compound & case & functional & remark & result \\
\hline
the reaction SiF2I* → SiFI* + F* on Ni/Si-terminated NiSi(111) & - & harmonic transition-state theory on RPBE//rev-vdW-DF2 & the surface itself rearranges; an adsorbate has partly split & log10 of the site-normalized backward rate constant in s⁻¹ at unit coverages, 300 °C 2.1 \\
the gas-phase dissociation C3F8 → C2F5 + CF3 & parent molecule: octafluoropropane & B2GP-PLYP-D3(BJ)//ωB97X-D3(BJ) & not checked against measurements & dissociation energy at 0 K 3.80 eV \\
reaction Zr(N(CH3)2)* → Zr(CH3NCH2)* + H* on Si-terminated ZrSi2(021) (axes c < a < b) & - & RPBE//rev-vdW-DF2 & this method puts whole depositions too far uphill & reaction energy at infinite separation of the adsorbed species 0.40 eV \\
amorphous InGaZnO4 with 6.9 OH per nm² & etch step *In + *OH + HF(g) + HF(g) → *In-F + HF(g) + H2O(g) (HF turning OH into H2O, with a second HF as the proton's relay, with its F going to In), 1.16 nm² cell & rev-vdW-DF2//r2SCAN+rVV10 & not checked against measurements; one patch of a glass that a learned potential made; the surface is metastable, as it has a lower form & total binding energy of the two co-adsorbed molecules before reaction (negative if bound) -1.52 eV; reaction energy from the separated reactants to the separated products -0.46 eV; energy of the adsorbed product state with respect to the separated reactants -1.75 eV; total desorption energy of both gaseous products 1.29 eV \\
splitting of the Ge-Ge bond by aqueous F⁻ in the GeH(OH)₂-GeH₃ cluster representing germanium & 3 additional explicit water molecules, 1 M etchant, associative pathway, not the lowest path found & LC-ωPBE-D3(BJ)/SMD//B3LYP-D4 & this method missed its lab check; ωB97M-V's barriers for Ge and SiGe are far above those from measured etch rates & activation free energy at 25 °C (largest rise from the reactants or any earlier minimum) 138.3 kJ/mol \\
loss of one O atom from adsorbed CH₂CO to the Ru(0001) surface, leaving CH₂C* and O* & - & r2SCAN+rVV10//rev-vdW-DF2 & the same calculation in rev-vdW-DF2 missed its lab check & intrinsic activation energy of the surface step, from the adsorbed reactant 1.10 eV; TS energy vs. gas-phase reactant -1.25 eV \\
Pt2Mo-type VNi₂ & - & TASK & not checked against measurements & a-axis ρ₀λ figure of merit in the constant-mean-free-path approximation 4.25 ×10⁻¹⁶ Ω m²; (ρ₀λ)_b, constant mean free path 6.34 ×10⁻¹⁶ Ω m²; ρλ along the c axis at constant λ 19.5 ×10⁻¹⁶ Ω m²; product of bulk resistivity and electron mean free path, averaged over current directions, with constant mean free path 6.75 ×10⁻¹⁶ Ω m² \\
oxygen vacancy near the a-SiO₂/a-InGaZnO₄ interface (model 2) & 1.2 Å into the amorphous InGaZnO4 from interface 1, total charge +2, reaction: H in the O vacancy + H on a nearby anion → the vacancy + H2 & HSE06 + transition-state theory with a kT/h prefactor & one path at one site in one model; the reactants have a lower arrangement; not checked against measurements & log10 of the forward rate constant (s⁻¹) from the ZPE-corrected barrier at 125 °C 1.8; log10 of the forward rate constant (s⁻¹) from the ZPE-corrected barrier at 400 °C 6.6 \\
fcc Cu(111) roughened by a half-monolayer strip of its own atoms between two straight steps & terrace width of about 13.1 Å, 66 Å² surface unit cell & LAK + Boltzmann transport & the same calculation in r2SCAN missed its lab check & complement of the specularity parameter, 1 - p (0 for specular scattering) 0.353; Δρ·d per surface, thick-film limit, averaged over current directions 4.14 μΩ cm nm; excess resistivity–thickness product per surface in the thick-film limit, with current along the [101̄] step edges 2.65 μΩ cm nm; surface-scattering resistivity × thickness per surface of a thick film, for transport across the steps along [12̄1] 5.64 μΩ cm nm \\
Ge-doped rutile TiO₂ (7 Ge replacing Ti in 8 formula units) & one quasi-random cell, stress-free, space group Immm, the ideal rutile cell's axes a ≤ b & LDA & the same calculation in r2SCAN+rVV10 missed its lab check; undoped rutile TiO2 comes out much too soft & soft-mode frequency along the a axis 98 cm⁻¹; polar soft-mode frequency ωSM along b 98 cm⁻¹; soft-mode wavenumber along c 464 cm⁻¹; relative weight of the soft mode in the phonon part of the permittivity (E ∥ a) 0.18; ratio of the soft-mode dielectric strength to the ionic permittivity along b 0.18; soft-mode share of the c-axis lattice permittivity 0.94 \\
amorphous SiO₂ with 4.1 OH/nm² & tricarbonyl(trimethylenemethane)ruthenium adsorbed on a full inhibitor layer of trimethoxy(phenyl)silane (bound by SiPh(OMe)3 + H* → SiC8H11O2* + CH4O; 2.1 per nm²), less one molecule per cell,, 1.45 nm² surface unit cell, gas-phase pressure of 10 Pa & transition-state theory on HSE06-D3(BJ)//r2SCAN+rVV10 & not checked against measurements; one patch of a glass that a learned potential made; the reference layer relaxed to a lower form; the slab has a lower form; with estimated vibrations & lg θeq for molecular adsorption at 250 °C, with no reactions considered -6.4 \\
stack of α-In2Se3-type Ga2Se3 (fourfold side down), α-In2Se3-type Ga2Se3 (fourfold side up) and α-In2Se3-type Ga2Se3 (fourfold side down) (bottom to top) in AbBcA BaCcB CaAbC stacking & atomic planes listed from the bottom, A/B/C for anions and a/b/c for cations & HSE06 on r2SCAN+rVV10 geometries & not checked against measurements & theoretical VBM–CBM gap 1.59 eV \\
I⁺ fragment ion production via e⁻ + C₂H₅I → C₂H₅ + I⁺ + 2e⁻ in the gas phase & parent molecule: iodoethane & ωB97M-V//ωB97X-D3(BJ) & - & thermochemical onset at 0 K 12.60 eV \\
the reaction SiH4* + Cl* → SiH3* + HCl* on Ru/Si-terminated CsCl-type RuSi(110) & - & optB88-vdW//rev-vdW-DF2 & not checked against measurements & reaction energy at infinite separation of the adsorbed species 0.69 eV \\
bare W(110) & isopropanol adsorbed, 1.13 nm² cell & transition-state theory on r2SCAN+rVV10 & - & kB T² d ln k_des/dT for molecular desorption at 250 °C 1.12 eV; log10(ν_des / s⁻¹) for desorption of the intact molecule at 250 °C 16.3; common logarithm of k_des in s⁻¹ for the molecularly adsorbed species leaving intact at 150 °C 3.0; common logarithm of k_des in s⁻¹ for the molecularly adsorbed species leaving intact at 250 °C 5.5; common logarithm of k_des in s⁻¹ for the molecularly adsorbed species leaving intact at 350 °C 7.2; common logarithm of k_des in s⁻¹ for the molecularly adsorbed species leaving intact at 450 °C 8.5 \\
amorphous indium gallium zinc oxide with an atomic ratio of In:Ga:Zn = 2:1:2 & O atom (bonded to 2 In and 2 Zn; 2.70 Å from the defect) at an O vacancy holding one H (charge +1; as H on metal; the missing O was bonded to 3 In; nearest metals In at 2.1 Å, In at 2.1 Å, In at 2.6 Å, In at 3.3 Å and Zn at 3.5 Å) & LAK on r2SCAN geometries & such values missed their lab check; a learned potential made the glass & NQCC C_Q for ¹⁷O 1.54 MHz \\